crystal & space group & system & functional & remark & result \\
\hline
Pt2CuIn & I4/mmm & (100) surface, 4.0 Å film & r2SCAN+SOC & doubtful & density of states within about 0.2 eV of the Fermi level 0.460 states/eV per atom \\
L12 Rh₃Ti & - & (111) face, 11.0 Å film & r2SCAN & - & density of states within about 0.2 eV of the Fermi level 0.943 states/eV per atom \\
TiV2C & Cmcm & (010) surface, 8.6 Å film & r2SCAN & - & density of states within about 0.2 eV of the Fermi level 0.792 states/eV per atom \\
Nb5Cr4Fe & P4/mmm & (101) surface, 9.0 Å film & HSE06 & - & density of states within about 0.2 eV of the Fermi level 0.566 states/eV per atom; spin polarisation near the Fermi level -28.83 %; largest spin moment on one atom 3.826 μB \\
Cu₃Ni & I4/mmm & (100) face, 3.6 Å film & r2SCAN+rVV10 & - & density of states within about 0.2 eV of the Fermi level 0.730 states/eV per atom \\
IrCa₂Sr & Cmcm & (001) face, 4.6 Å film & LDA & - & density of states within about 0.2 eV of the Fermi level 0.502 states/eV per atom \\
MnSrSi & P4/nmm & - & PBEsol & - & density of states within about 0.2 eV of the Fermi level 0.700 states/eV per atom; spin polarisation near the Fermi level -19.98 %; shear modulus (Hill average) 24.50 GPa; Young's modulus (Hill average) 59.22 GPa; elastic constant C11 85.88 GPa; elastic constant C12 29.53 GPa \\
La₅NS₄ & I4/mmm & (110) face, 11.5 Å film & r2SCAN+rVV10 & - & density of states within about 0.2 eV of the Fermi level 0.475 states/eV per atom \\
CaAg2Zn2 & I4/mmm & (100) surface, 4.2 Å film & r2SCAN+D3(BJ) & doubtful & density of states within about 0.2 eV of the Fermi level 0.455 states/eV per atom \\
Ni₂HfSi₂ & P4/nmm & (100) face, 3.7 Å film & vdW-DF2 & doubtful & density of states within about 0.2 eV of the Fermi level 0.680 states/eV per atom \\
TiZrSiGe & Pm & (010) face, 9.2 Å film & r2SCAN & - & density of states within about 0.2 eV of the Fermi level 0.336 states/eV per atom \\
Ag₆LaSr₂ & - & (10-10) film, about 14 Å thick ({11-20} on the underlying hexagonal axes), with Cd for the outermost Ag & PBEsol & - & density of states within about 0.2 eV of the Fermi level 0.680 states/eV per atom \\
PtSrBa & P3m1 & - & PBEsol & - & density of states within about 0.2 eV of the Fermi level 0.421 states/eV per atom; shear modulus (Hill average) 7.35 GPa; Young's modulus (Hill average) 19.32 GPa; elastic constant C11 39.06 GPa; elastic constant C12 12.06 GPa; elastic constant C13 9.73 GPa \\
SnPt₂Sr₂ & C2/c & (010) face, 8.9 Å film & r2SCAN & - & density of states within about 0.2 eV of the Fermi level 0.477 states/eV per atom \\
Zn₄Cr & I4/m & - & HSE06 & - & density of states within about 0.2 eV of the Fermi level 0.235 states/eV per atom; spin polarisation near the Fermi level -20.98 %; largest spin moment on one atom 3.942 μB \\
SrZn2InGa & Imm2 & (100) surface, 8.7 Å film & PBEsol & - & density of states within about 0.2 eV of the Fermi level 0.453 states/eV per atom \\